Computed values

CsCu2Br2Cl (Cmcm, orthorhombic) | r2SCAN+rVV10 | energy offset between the first and second valence bands 0.10 eV
Ca(NH2SO3)2·4H2O (C2/c) | r2SCAN+rVV10 | energy offset between the first and second valence bands 0.00 eV
BaLaAuTe3 (Cmcm, orthorhombic) | r2SCAN+rVV10 | energy offset between the first and second valence bands 0.05 eV
La4Ga2O9 (P21/c, monoclinic) | r2SCAN | energy offset between the first and second valence bands 0.00 eV
LiTaO2F2 (P21/c) | r2SCAN | energy offset between the first and second valence bands 0.00 eV
BaAlBrCl4 (C2/m) | r2SCAN+rVV10 | energy offset between the first and second valence bands 0.04 eV
Cs4ZnH6 (Cm, monoclinic) | r2SCAN+rVV10 | energy offset between the first and second valence bands 0.18 eV
C10H14O (Cmc21, orthorhombic) | r2SCAN+rVV10 | energy offset between the first and second valence bands 0.03 eV
CaHf7O15 (P1) | r2SCAN | energy offset between the first and second valence bands 0.02 eV
KIn4Br5 (I4/m, tetragonal) | r2SCAN+rVV10 | energy offset between the first and second valence bands 0.34 eV
NdCuOTe (P4/nmm, tetragonal) | r2SCAN | energy offset between the first and second valence bands 0.00 eV
C16H13BrOS (Cc, monoclinic) | r2SCAN+rVV10 | energy offset between the first and second valence bands 0.16 eV
NaCa2TcH6 (Fm-3m) | r2SCAN | energy offset between the first and second valence bands 0.00 eV
LiTaIrAl (F-43m, cubic) | r2SCAN | energy offset between the first and second valence bands 1.97 eV
C12H18MoS6 (P-1) | r2SCAN+rVV10 | energy offset between the first and second valence bands 0.00 eV
CsAu(SeO4)2 (C2/m, monoclinic) | r2SCAN | energy offset between the first and second valence bands 0.41 eV
BiZn2O2(PO4) (Pnma, orthorhombic) | r2SCAN | energy offset between the first and second valence bands 0.00 eV
BaZrS3 (barium zirconium trisulfide) (P63/mmc, hexagonal) | r2SCAN+rVV10 | energy offset between the first and second valence bands 0.00 eV
C14H17N3O4 (P-1, triclinic) | r2SCAN+rVV10 | energy offset between the first and second valence bands 0.01 eV
K3Ca2TaO6 (C2/m, monoclinic) | r2SCAN | energy offset between the first and second valence bands 0.00 eV
Rb2ScSi4O10F (I4/m, tetragonal) | r2SCAN | energy offset between the first and second valence bands 0.00 eV
C12H7Cl2NO6 (Pc, monoclinic) | r2SCAN+rVV10 | energy offset between the first and second valence bands 0.07 eV
CaPtO3 (Pnma, orthorhombic) | r2SCAN | energy offset between the first and second valence bands 0.00 eV
AgHg2I (R3m, rhombohedral) | r2SCAN+rVV10 | energy offset between the first and second valence bands 1.82 eV
NaPH (P1) | r2SCAN | energy offset between the first and second valence bands 0.29 eV
CsHgIBr2 (P21/m, monoclinic) | r2SCAN+rVV10 | energy offset between the first and second valence bands 0.00 eV
Bi2ClF5 (Immm, orthorhombic) | r2SCAN | energy offset between the first and second valence bands 0.15 eV
La2OS2 (Cmc21, orthorhombic) | r2SCAN | energy offset between the first and second valence bands 0.00 eV
LaPTe (Pnma, orthorhombic) | r2SCAN+rVV10 | energy offset between the first and second valence bands 0.00 eV
LiTlHg2S4 (I-42m, tetragonal) | r2SCAN+rVV10 | energy offset between the first and second valence bands 0.00 eV
TaNbO5 (P21/c, monoclinic) | r2SCAN | energy offset between the first and second valence bands 0.00 eV
In2AlN3 (Cmc21, orthorhombic) | r2SCAN | energy offset between the first and second valence bands 0.00 eV